Computed values

| crystal | symmetry | theory | formation energy [eV per atom] |
|---|---|---|---|
| Ge3Si | Pmma | DFT (r2SCAN) | 0.01 |